First-principles data

PET-OMAD-S (machine-learned potential) predicts that SnLi$_{2}$MgS$_{4}$ (P$\bar{4}$2m) has a formation energy of -1.05 eV per atom.